Simulation summary

(010)-oriented monoclinic InAlBSb3 surface (space group Cm, #8), thickness t = 8.3 Å; SevenNet-l3i5 (machine-learned potential); surface formation energy: 0.36 J/m^2